First-principles data

The band of the antisymmetric W-F stretch of F bonded to W (mixed with the motion of the slab's own bonds; the higher in wavenumber of 2 such; 2 modes per cell) at the reacting site after the step O-SiMe3* + WF6 → O-WF5* + SiMe3F (earlier: SiMe3(NMe2) binds at O-H and loses NMe2 as HNMe2) on α-cristobalite SiO$_{2}$(101) surface with 4.9 single silanol groups per nm² (supercell cross-section 1.6 nm²) was studied in r2SCAN+rVV10 (remark: such values missed their lab check in r2SCAN+rVV10; the product may have lower forms; less sure, as it couples to atoms that were held), where its harmonic wave number of the lowest-energy mode in the band equals 670 1/cm, its highest harmonic frequency in the band equals 693 1/cm, its vibrational wavenumber (harmonic, probing field normal to the surface) equals 675 1/cm and its harmonic wavenumber for an electric field parallel to the surface equals 681 1/cm.

Within r2SCAN+rVV10, the band of the symmetric N-H stretch of hydrogen-bonded NH2 bonded to Si (2 modes per cell) at the reacting site before the step N-H* + SiMe3(NMe2) → N-SiMe3* + HNMe2 on β-Si3N4(10-10) with 4.5 NH2 and 4.5 NH per nm² (1.3 nm² cell) (remark: such values missed their lab check in r2SCAN+rVV10) is found to have a harmonic wave number of the lowest-energy mode in the band of 3424 1/cm and a highest harmonic frequency in the band of 3430 1/cm.